Simulation summary

formula & space group & case & functional & remark & result \\
\hline
BN & F-43m & (111) surface, 18.8 Å slab, relaxed in the 1×1 cell, cut between atomic planes 1.56 Å apart, with B outermost on one side and N on the other & DFT-r2SCAN & may depend on the slab's thickness; the slab has begun to turn into another phase; on a k-mesh that may miss the band edges & calculated electronic gap of the slab including its surface bands 0.00 eV \\
BaF2 & Fm-3m & (100) facet, fluorite-type structure, 15.5 Å slab, with a stepped cut in a cell of 4.38 × 8.76 Å & DFT-r2SCAN & on a k-mesh that may miss the band edges & calculated electronic gap of the slab including its surface bands 5.81 eV \\
bare MgO(100) modified by 2:1 Cl-for-O replacement (5.7/nm²) & - & recoil ejection of MgCl from the surface, kick along the outward normal to the group MgCl as a whole with ligands that it shared with its neighbours, which has 5 Mg-Cl and 1 Cl-Mg bonds to the surface and whose Mg lies 1.42 Å below the highest atom, 1.41 nm² cell at 0 K & DFT-r2SCAN & on a coarse k-mesh that may miss the band edges & calculated electronic band gap of the surface slab before the recoil impulse 4.21 eV \\
initially bare amorphous HfO2, then modified (O replaced by 2 Br: 2.5 per nm²) & - & recoil ejection of HfBr from the surface, kick along the outward normal to the group HfBr as a whole with ligands that it shared with its neighbours, which has 3 Hf-O, 3 Hf-Br and 1 Br-Hf bonds to the surface and whose Hf lies 1.62 Å below the highest atom, 1.19 nm² cell at 0 K & DFT-r2SCAN & a learned potential made the glass; on a coarse k-mesh that may miss the band edges & calculated electronic band gap of the surface slab before the recoil impulse 3.63 eV \\